Simulation summary

Within HSE06-D3(BJ) on r2SCAN+rVV10 geometries, a bilayer of GaSe-type GaInS2 (S-In-Ga-S from the bottom) on GaSe sliding from AbbA BaaB to AbbA CbbC stacking (sites lettered from the bottom, anions in capitals, strained to a common lattice) (remark: not checked against measurements) is found to have a change in the vacuum-to-vacuum electric potential difference, top minus bottom of 13.7 mV and a switchable P_2D (half the absolute change in vertical dipole per area) of 0.061 pC/m.
Within RPBE ΔSCF on r2SCAN+rVV10 geometries, a surface Ir atom (bonded to 9 Ir, and to Ti of the adsorbate; level with the adsorbate-free surface's top heavy atom) beside intact adsorbed Ti(OMe)4 on bare Ir(111) surface (coverage 0.98 per nm²) (remark: its lab check passed, but had no case like this) is found to have a BE(Ir 4f7/2) relative to the Fermi edge with single-line experimental calibration of 60.41 eV and an Ir 4f7/2 core-level shift with respect to the substrate line of -0.40 eV.